DFT results

With r²SCAN, we obtain for RuPS [P2₁, no. 4] a mean Bader basin volume V_Bader of Ru of 14.0 Å³, a mean Bader basin volume V_Bader of P of 14.8 Å³ and a mean Bader basin volume V_Bader of S of 16.5 Å³. With r²SCAN+U, we obtain for GaTaVO6 [P42nm] a mean Bader basin volume V_Bader of Ga of 6.9 Å³, a mean Bader basin volume V_Bader of Ta of 8.9 Å³, a mean Bader basin volume V_Bader of V of 6.9 Å³ and a mean Bader basin volume V_Bader of O of 11.9 Å³.